Simulation summary

a single Pt adatom on Rh(111) under 3% of biaxial tension
functional: DFT-PBEsol
closest Rh separation at the diffusion saddle point (lowest-barrier hop): 2.45 Å
Δz from the clean surface's topmost atom, at the saddle point of the hop with the lowest activation energy: 1.90 Å
q_Bader at the saddle point of the easiest hop: -0.24 e
absolute Hirshfeld spin moment of the adatom at the saddle point of the easiest hop: 0.00 μB